First-principles data

Hf(C6H4O2)2(OH)2²⁻ (aq), distorted octahedral, singlet, ligand bound by 4 phenolic O; ligand, in any protonation state: catecholate
functional: ωB97M-V/SMD//B3LYP-D4 with no outer waters
lowest Wiberg bond order from Hf to the ligand's phenolic O: 0.52
highest Wiberg bond order from Hf to the ligand's phenolic O: 0.55
Hf–OH Wiberg bond index: 0.74